clean (0001) surface of cobalt, surface Co atom (bonded to 9 Co, and to O of the adsorbate; 0.1 Å above the adsorbate-free surface's top heavy atom) beside reacted WOCl4 (split into Cl3OW (on Co) and Cl (on Co)), areal coverage of 1.19 per square nanometer
functional: r²SCAN ΔSCF on r²SCAN+rVV10 geometries
remark: its lab check passed, but had no case like this; its calibration, in a metal, may not carry over; other products may be lower; about the mean of a spin-split line
core-level Co 2p3/2 binding energy (from the Fermi level, calibrated to one measured line): 778.35 eV

reaction MoH2Cp2* → MoHCp2* + H* on Mo(321) precovered with 1.8 (Cp) per nm², 1.67 nm² surface supercell
functional: harmonic transition-state theory on RPBE//rev-vdW-DF2
remark: an adsorbate's ring lies on the surface, and has nearly left its metal; an adsorbed state may be short-lived; it may split as it lands; may be too fast, as any rise to the separated fragments isn't counted
log10 of the forward rate constant in s⁻¹ (200 °C): 13.0
log10 of the forward rate constant in s⁻¹ (300 °C): 13.1
log10 of the forward rate constant in s⁻¹ (400 °C): 13.1

6-layer stack of BN in Ab Bc Ca Bc Ca Ab stacking, anion positions in capital letters, lowest atomic plane first
functional: DFT (LDA)
remark: not checked against measurements
computed band gap: 3.91 eV

tungsten (110) surface, bare before adsorption, with 4.7 × 10¹⁴ Br atoms/cm² adsorbed, reaction 1/2 Br2(g) → Br(surface), surface unit cell of 0.85 nm²
functional: RPBE//r²SCAN+rVV10
remark: r2SCAN+rVV10 missed its lab check
mean reaction energy (from zero up to this coverage): -2.12 eV
mean reaction energy (from 3.5 per nm² up to this coverage): -2.06 eV

the reaction SiN(CH3)2* → N(CH3)2* + Si* on Si/Ti-terminated Ti5Si3(0001)
functional: RPBE//rev-vdW-DF2
remark: not checked against measurements; the program warned about an electronic state
reaction energy (each species adsorbed separately): 0.00 eV

ordered Ga0.875Al0.125As in F-43m, #216, substitutional Ge on the Al site, ordered alloy, at the chemical-potential limit that minimizes the defect formation energy, μ_Ge = -0.05 eV and μ_Al = -1.18 eV referenced to the elements
functional: r²SCAN with HSE06 band edges + a hydrogenic model with r²SCAN's band mass
remark: not checked against measurements
formation energy with Fermi level at valence band top (charge 0): 1.06 eV

electron-impact cracking of SeH(NiPr2) gas to SeH⁺ + NiPr2 + 2e⁻
functional: PBE0-D3(BJ)//ωB97X-D3(BJ)
remark: not checked against measurements
thermochemical threshold energy at 0 K: 11.67 eV

association complex formed by PtF6 and Ga(CH3)3 in the gas phase before they exchange ligands to yield Pt(CH3)F5 and Ga(CH3)2F, on the triplet surface
functional: ωB97X-D3(BJ)
Ga-F distance (bond that the reaction forms): 2.02 Å
Ga-F Mayer bond order (bond that the reaction forms): 0.39

AlHI2* dissociating to AlHI* + I* on Al/Cu-terminated η2-CuAl(001) (b < c < a)
functional: optB88-vdW//rev-vdW-DF2
remark: this method puts whole depositions too far uphill
reaction energy (each species adsorbed separately): -0.15 eV

amorphous GaZnO_x (Ga/Zn = 1/1), O atom (bonded to 2 Ga and 1 Zn at 1.82 to 1.91 Å), non-defective cell, melt-quench realization 5
functional: r²SCAN with semicore states
remark: such values missed their lab check; a learned potential made the glass
quadrupole coupling C_Q of ¹⁷O: 5.12 MHz

alpha-Ge, interstitial Pt, charge state 0, defect concentration 1×10²⁰ cm⁻³, T = 300 K, within the RTA
functional: PBEsol (partly with r²SCAN force constants) + T-matrix and Boltzmann transport
remark: the same calculation in r2SCAN missed its lab check; from a small supercell, whose images affect the defect strongly; the host's gap nearly or wholly closes in this functional; rough, as an atom is too loosely held to be harmonic; sensitive to a small gap between the defect's levels
phonon frequency (below which 50% of the heat is carried): 0.88 THz
phonon mean free path (below which 50% of the heat is carried): 290 nm

ordered GeSe0.75S0.25 in P-1, #2, substitutional I on the Se site, ordered alloy, Wyckoff position 2i, coordinated by 3 Ge at an average distance of 2.57 Å
functional: DD-RSH-CAM
distance from the I atom to its nearest neighbour, Ge (charge +1): 2.84 Å
displacement of the I atom from the lattice site (charge +1): 0.02 Å
distance from the I atom to its nearest neighbour, Ge (charge -1): 2.96 Å
displacement of the I atom from the lattice site (charge -1): 0.11 Å